Computed values

crystal; system; theory; remark; oxygen K-edge absorption peak energy (5th of 5 peaks) [eV]
amorphous InGaZnO4 (cooled at 3 K/ps); O atom (neighbours In at 2.06 Å (which has 6 O), In at 2.07 Å (5 O), In at 2.09 Å (5 O)), defect-free, quenched sample 2, 1 eV broadening, energy scale calibrated to ZnO's measured peak; LAK with a full core hole on r2SCAN geometries; "such values missed their lab check; a learned potential made the glass"; 546.8
amorphous In-Ga-Zn oxide (In:Ga:Zn = 4:1:1); O atom (neighbours In at 2.00 Å (which has 5 O), In at 2.06 Å (6 O), In at 2.19 Å (5 O)), defect-free, quenched sample 3, 1 eV broadening, energy scale calibrated to ZnO's measured peak; r2SCAN with a full core hole; "such values missed their lab check; a learned potential made the glass"; 545.3
amorphous In-Ga-Zn oxide (In:Ga:Zn = 2:1:1); O atom (neighbours Zn at 2.00 Å (which has 5 O), Zn at 2.03 Å (4 O), In at 2.11 Å (5 O), In at 2.19 Å (5 O)), defect-free, quenched sample 4, 1 eV broadening, energy scale calibrated to ZnO's measured peak; r2SCAN with half a core hole; "such values missed their lab check; a learned potential made the glass"; 543.3